We ran LDA on a (001)-oriented surface of Au3 Sc1 (Pmmn) (10.0 Å thick layer) and found that its mean density of states in a window of roughly ±0.2 eV centred on EF is 0.471 states/eV per atom.
We ran HSE06 on PtSn4-type IrSn₄ (remark: doubtful) and found that its mean density of states in a window of roughly ±0.2 eV centred on EF is 0.317 states/eV per atom.
We ran HISS on a (100)-oriented surface of Cu1 Ge2 Pt1 Sr1 (I4̄m2) (10.7 Å thick layer) (remark: doubtful) and found that its mean density of states in a window of roughly ±0.2 eV centred on EF is 0.373 states/eV per atom.
We ran PBEsol on a (112̄0)-oriented surface of ordered Hf₀.₅Ti₀.₅Ni (R3̄m) (6.2 Å thick layer) and found that its mean density of states in a window of roughly ±0.2 eV centred on EF is 1.143 states/eV per atom.
We ran r2SCAN-L on ordered Hf₀.₈Ti₀.₂N (I4/m) and found that its mean density of states in a window of roughly ±0.2 eV centred on EF is 0.374 states/eV per atom.
We ran N12 on Au3 Cu4 Rh1 (C2/m) and found that its mean density of states in a window of roughly ±0.2 eV centred on EF is 0.338 states/eV per atom.
When a (112̄0)-oriented surface of Ag1 Cu3 Ti2 (P3m1) (8.1 Å thick layer) is calculated with PBEsol, the mean density of states in a window of roughly ±0.2 eV centred on EF is 0.872 states/eV per atom.
When a (101̄0)-oriented surface of Al3 Ge2 Sc3 Zn1 (P6̄2m) (17.6 Å thick layer) is calculated with LDA, the mean density of states in a window of roughly ±0.2 eV centred on EF is 0.478 states/eV per atom.
When a (101̄0)-oriented surface of Ag1 Au5 (P6̄2m) (8.6 Å thick layer) is calculated with r2SCAN+SOC, the mean density of states in a window of roughly ±0.2 eV centred on EF is 0.269 states/eV per atom.
We ran HSE06 on a (100)-oriented surface of Ir4 Ni1 (I4/m) (6.0 Å thick layer) and found that its mean density of states in a window of roughly ±0.2 eV centred on EF is 0.928 states/eV per atom.
We ran HSE06 on Heusler YPd₂Sn and found that its mean density of states in a window of roughly ±0.2 eV centred on EF is 0.394 states/eV per atom and its avg. Fermi velocity vF is 6.369 10⁵ m/s.
We ran r²SCAN on a (101̄0)-oriented surface of Fe6 Ge2 Si1 (P6̄2m) (5.6 Å thick layer) and found that its mean density of states in a window of roughly ±0.2 eV centred on EF is 0.686 states/eV per atom, its spin polarisation in the vicinity of the Fermi level is -42.38 % and its max. atomic spin moment ms is 2.920 μ_B.